According to transition-state theory on r2SCAN+rVV10, the reaction CoCp2 → Co(C5H5)* + C5H5* (CoCp2 = bis(cyclopentadienyl)cobalt) at a full inhibitor layer of aniline (bound by aniline → C6H6N* + ½ H2; 5.4 per nm²) on clean (111) facet of Cu (1.48 nm² periodic slab, gas held at 10 Pa) (remark: not checked against measurements; a surface atom is drawn up, over an unknown barrier; from a constrained structure, not a true saddle; with estimated vibrations) has a log10(ν / s⁻¹) of the reaction out of the adsorbed state at 250 °C of 12.7 and a common logarithm of the forward reaction rate coefficient (per second, from the adsorbed state) at 250 °C of -26.0.

At the ωB97M-V//ωB97X-D3(BJ) level, the gas-phase dissociation SiCl3(OiPr) → SiCl3 + OiPr (remark: not checked against measurements) shows a BDE at 0 K of 5.15 eV.

At the r2SCAN meta-GGA level, the recoil ejection of SiH2 from the surface of (100) silicon substrate, originally bare with buckled dimers in a p(2×2) pattern, that has taken up 10.2 × 10¹⁴ H atoms cm⁻² (outward momentum normal to the surface imparted to the entire SiH₂ moiety, attached via 2 Si–Si bonds with its Si lying 1.27 Å beneath the topmost atom, 1.18 nm² simulation cell, 0 K) (remark: Bader's method divides the host's own bonds unreliably) shows a q_Bader of the kicked Si (before the kick) of 1.20 e and an avg. Bader charge (bonded Si neighbors, pre-kick) of 0.03 e.

According to PBE0-D3(BJ)//ωB97X-D3(BJ), O-atom loss on electron ionization of gaseous SbOBr₃ (products: SbBr₃⁺ + O + 2 e⁻) (remark: not checked against measurements) has a 0 K thermochemical limit for the reaction of 11.85 eV.